Computed values

Q: What does PBEsol ΔSCF on r²SCAN+rVV10 geometries give for an O atom (in CO; bonded to C, and to 2 Mo of the surface) of the adsorbed product of the step CoCp(CO)2 → Co(C5H5)(CO)* + CO* on clean (110) surface of molybdenum (coverage 0.89 × 10¹⁴ cm⁻²) (remark: not checked against measurements; the product may have lower forms)?
A: The core-level O 1s binding-energy shift (relative to O bonded to C in gaseous CoCp(CO)2, after adding the adsorbate-free surface's work function) is -2.50 eV.